With r2SCAN, we obtain for Cu self-diffusion along the Σ5 (001) twist grain boundary in fcc Cu (remark: this method missed its lab check) a Cu vacancy formation energy of 0.60 eV and a formation energy of the Cu self-interstitial atom (SIA) of 0.67 eV.